{"formula": "non-crystalline Al2O3 with 7.2 surface OH groups per square nanometer", "case": "MoCl5 adsorbed on a full inhibitor layer of trichloro(propyl)silane (bound by Si(nPr)Cl3 + H* → SiC3H7Cl2* + HCl; 2.7 per nm²), slab cell with a surface area of 1.11 nm²", "xc": "optB88-vdW//r2SCAN+rVV10", "remark": "not checked against measurements; one patch of a glass that a learned potential made; the slab has a lower form", "molecular ΔE_ads (negative for binding) [eV]": -1.07}
{"formula": "low-density a-InGaZnO4 (ρ = 5.53 g/cm³)", "case": "O atom (bonded to 1 In, 1 Ga and 1 Zn at 1.87 to 2.03 Å), non-defective cell, melt-quench realization 1", "xc": "r2SCAN", "remark": "such values missed their lab check; a learned potential made the glass", "C_Q(¹⁷O) [MHz]": 4.01, "η (EFG)": 0.57}
{"formula": "zinc-blende InSb", "sg": "F-43m, #216", "case": "interstitial Mo (Mo_i)", "xc": "r2SCAN+rVV10", "d_min(Mo–Sb), q = +2 [Å]": 2.82, "d_min(Mo–Sb), q = +1 [Å]": 2.87}
{"formula": "amorphous In-Ga-Zn oxide (In:Ga:Zn = 10:1:1)", "case": "In atom (neighbours O at 2.06, 2.09, 2.12, 2.15 and 2.17 Å; nearest metal In at 3.23 Å; 3.88 Å from the defect) at interstitial H (charge +1; as a hydroxyl; nearest metals Ga at 2.4 Å, In at 2.6 Å, In at 2.9 Å, In at 3.1 Å and In at 3.3 Å)", "xc": "LAK ΔSCF on r2SCAN geometries", "remark": "not checked against measurements; a learned potential made the glass; includes a lasting rearrangement of the glass; without the cell's charged background, about 0.2 eV higher per unit of positive charge", "In 3d XPS binding energy shift vs. the mean over In atoms in the defect-free film [eV]": 0.13}
{"formula": "ZnS", "sg": "F-43m, #216", "case": "cleavage fracture on (111) planes, cleavage between adjacent Zn and S planes spaced 2.34 Å apart", "xc": "r2SCAN", "remark": "may depend on the slab's thickness", "maximum local magnetic moment at large rigid separation [Bohr magnetons]": 0.08}
{"formula": "gas-phase reaction BF3 + NH3 → BF2(NH2) + HF", "xc": "PBE0-D3(BJ)", "remark": "not checked against measurements", "ΔrH(298 K) [kJ mol⁻¹]": 18.1, "entropy of reaction at 298 K and 1 bar [J/(mol K)]": -2}
{"formula": "CoSi2 (553)", "case": "unreconstructed fluorite lattice, miscut from (111), terraces capped by a whole Si-Co-Si triple layer, second most favourable edge in PBEsol with chemical potentials halfway between their limits, 4-coordinate Si as the most undercoordinated atom, 1 additional Si atom per repeat compared with the bulk and terraces", "xc": "LDA on rescaled PBEsol geometries", "remark": "not checked against measurements", "surface energy σ (chemical potentials midway between the pure elements' limits) [J m-2]": 2.16}
{"formula": "Ru(0001) bearing 8.9 terrace F per nm²", "case": "etch step *RuO + *F → RuOF(g) (the Ru is an adatom, and takes F from the terrace), A = 1.01 nm² per surface cell", "xc": "rev-vdW-DF2//r2SCAN+rVV10", "remark": "not checked against measurements; a structure isn't fully relaxed; its electronic state is in doubt; the open-shell product is less sure", "overall barrier including desorption (largest rise from any state to a later one) [eV]": 4.52}
{"formula": "clean (-111) face of ZrO2 in the monoclinic phase", "case": "F atom (bonded to Zr of the surface) of reacted HF (split into F (on Zr) and H (on O)), surface coverage 0.75 nm⁻²", "xc": "r2SCAN on r2SCAN+rVV10 geometries", "remark": "other products may be lower", "net Bader charge of the fluorine atom in the ground state [e]": -0.78, "Bader charge on F in the core-hole state, including the charge of the hole [e]": -0.02, "increase in the adsorbate's Bader electron population with the core hole (an overestimate of the charge transfer)": 0.24}
{"formula": "non-crystalline SiO2 with 4.1 surface OH groups per square nanometer", "case": "(2,4-dimethylpentadienyl)(ethylcyclopentadienyl)ruthenium adsorbed on a full inhibitor layer of (dimethylamino)trimethylsilane (bound by SiMe3(NMe2) + H* → SiC3H9* + C2H7N; 2.8 per nm²), less one molecule per cell,, 1.45 nm² slab cell, gas phase at 10 Pa", "xc": "transition-state theory on ωB97M-V//r2SCAN+rVV10", "remark": "not checked against measurements; one patch of a glass that a learned potential made; the slab has a lower form; with estimated vibrations", "base-10 logarithm of the equilibrium fractional coverage of the intact adsorbate at 250 °C, without reactions": -7.1}
{"formula": "clean TiN(100) surface", "case": "tricarbonyl(trimethylenemethane)ruthenium adsorbed on a full inhibitor layer of butyltrihydroxysilane (bound by Si(nBu)(OH)3 → SiC4H11O3* + ½ H2; 5.6 per nm²), less one molecule per cell,, slab cell with a surface area of 1.78 nm²", "xc": "r2SCAN+rVV10", "remark": "not checked against measurements", "molecular ΔE_ads (negative for binding) [eV]": -0.66}
{"formula": "uncovered Cu(111) compared with a SiOCH surrogate, methylated amorphous SiO2 carrying 2.8 Si-bound CH3 and 1.4 OH per nm²", "case": "initial uptake of tricarbonyl(2,3-dimethylbutadiene)ruthenium after the inhibitor acetic acid (100 Pa; a layer with a one-molecule gap in each cell wherever it stays, which leaves SiOCH with none), precursor pressure of 10 Pa", "xc": "transition-state theory on optB88-vdW//r2SCAN+rVV10 (no better than guessing on published processes)", "remark": "r2SCAN+rVV10 missed its lab check on sticking probabilities; first steps on ideal surfaces, not a film's selectivity; one patch of a glass that a learned potential made; the slab may have a lower form; this approach missed its lab check on selectivity; uptake on Cu(111) is rough; uptake on SiOCH may be too low", "log10 uptake rate on Cu(111) minus log10 uptake rate on SiOCH at 150 °C": -13.0}
{"formula": "wurtzite AlN alloyed with Y at 8.33% of the cation sites", "case": "(0001)-oriented film at -2% biaxial strain, single Al44Y4N48 special quasirandom structure, monodomain", "xc": "PBEsol", "remark": "not checked against measurements", "piezoelectric stress coefficient e33 [C/m²]": 1.39, "piezoelectric stress coefficient e31 [C/m²]": -0.78, "piezoelectric stress coefficient e15 [C/m²]": -0.52, "e31,f [C/m²]": -1.27}
{"formula": "unmodified HfO2(001) in the monoclinic phase", "case": "ordered monolayer of the alcohol C4H10O (R-OH → RO* + H*, R = butyl, H* on a surface anion), 2-molecule cell, 2.53 molecules/nm²", "xc": "rev-vdW-DF2", "remark": "this kind of calculation missed its lab check; such changes were mostly too negative", "work function shift relative to the uncoated surface, from the vacuum potential step in the absence of band bending [eV]": -1.16}
{"formula": "Co-doped monoclinic HfO2 (P21/c) with Co on 3.12% of cation sites and charge-compensating vacancies on 1.56% of O sites", "case": "σ = 0, single SQS configuration, Hf31CoO63", "xc": "r2SCAN", "remark": "not checked against measurements", "average high-frequency dielectric constant ε∞": 4.54}
{"formula": "InAs", "sg": "F-43m, #216", "case": "Si replacing As at the coherent twin interface with (111) twin plane, ortho-twin, in the -1 charge state", "xc": "HSE06 on r2SCAN geometries", "remark": "not checked against measurements", "dopant segregation energy at the site closest to the fault plane, taken from the side of the polar fault with the lower dopant energy, negative values meaning segregation is favored [eV]": 0.023, "dopant segregation energy at the most favorable site near the fault, taken from the side of the polar fault with the lower dopant energy, negative values meaning segregation is favored [eV]": 0.006}
{"formula": "fragmentation of adsorbed Al(C2H5)2Cl into Al(C2H5)Cl and C2H5 adspecies on Al-terminated RuAl(100)", "xc": "r2SCAN+rVV10//rev-vdW-DF2", "remark": "the same calculation in rev-vdW-DF2 missed its lab check; the saddle has no imaginary mode on a rigid slab", "activation energy from the adsorbed reactant [eV]": 1.01, "Ea,app (from the gas-phase reactant) [eV]": -1.11}
{"formula": "Si(111), with one H on each top Si atom, after adsorbing 5.2 HF per nm²", "case": "removal of one surface atom as SiF3(g), 1.15 nm² cell", "xc": "HSE06//r2SCAN+rVV10", "remark": "not checked against measurements; a rebuilt layer, which a real surface needn't reach; an upper bound", "energy required for removal at the least strongly held site found, any ligands being taken from the surface [eV]": 3.28}
{"formula": "3C-SiC", "case": "defect pair of a vacancy on the C sublattice and interstitial H (V_C–H_i), 3C polytype, charge 0, spin 1/2, about C2v symmetry, nucleus: Si with 1 H at 1.63 Å and 3 C at 1.87 to 1.89 Å, with the most spin, mean of 2 alike", "xc": "DD-PBE0 on HSE06 geometries", "spin density integrated over the atom's Voronoi cell [electrons]": 0.198}
{"formula": "the second transition state in the aqueous cleavage of the B-O bond of B(OH)2-OSi(OH)3 (a cluster model of borosilicate glass) by HF with H3PO4", "case": "3 further explicit waters, etchant at 1 mol/L, its parts already together, associative path; at this point: H transfer", "xc": "B3LYP-D4/C-PCM", "B–O distance to the leaving group [Å]": 1.557, "imaginary frequency (absolute value) [cm^-1]": 379}
{"formula": "HfO2:B (Pca2₁, 12.5% cation-site substitution, 3.12% of O sites vacant for charge balance)", "case": "unstressed, one Hf28B4O62 SQS, +P to −P along the lowest unconstrained path located, 32 f.u. switched", "xc": "r2SCAN+rVV10", "remark": "the saddle is unconfirmed", "V/N_cation at the transition state [Å3]": 33.03, "calculated band gap Eg (at the transition state) [eV]": 4.45}
{"formula": "beta-Ga2O3", "sg": "C2/m, #12", "case": "oxygen divacancy (V_O–V_O), charge-state-specific ground-state geometry", "xc": "DD-r2SCAN", "remark": "not checked against measurements", "relaxation volume of the defect with charge 0 [Å3]": -5.2, "strain derivative of the formation energy in charge state 0 under tensile biaxial strain in the (001) plane [meV/%]": 186, "∂E_form/∂ε for [100] uniaxial loading with free lateral relaxation, tensile strain positive, charge 0 [meV/%]": -82}
{"formula": "the gas-phase dissociative electron attachment e⁻ + SiHFClI → SiHClI + F⁻", "xc": "ωB97M-V//ωB97X-D3(BJ)", "remark": "not checked against measurements", "thermodynamic threshold (T = 0 K) [eV]": 3.16}
{"formula": "CaSi", "sg": "Cmcm, #63", "case": "stoichiometric composition", "xc": "r2SCAN + transition-state theory with r2SCAN vibrations", "remark": "this method missed its lab check on diffusion in compounds; uses lower magnetic states in which it wasn't relaxed; a lower path may exist", "Arrhenius activation energy of the c-axis mass-transport diffusion coefficient of Si (not the tracer coefficient) at 300 °C [eV]": 2.09, "log10 of the mass-transport (non-tracer) diffusion coefficient of Si along the c axis in cm²/s at 100 °C": -30.1, "log10 of the mass-transport (non-tracer) diffusion coefficient of Si along the c axis in cm²/s at 300 °C": -20.2, "log10 of the mass-transport (non-tracer) diffusion coefficient of Si along the c axis in cm²/s at 400 °C": -17.5, "frequency factor D0 for net transport of silicon along c, as distinct from tracer diffusion [cm²/s]": 0.01, "Va of D_Si parallel to the c-axis (net-transport diffusivity, not tracer) [atomic volumes]": 0.86}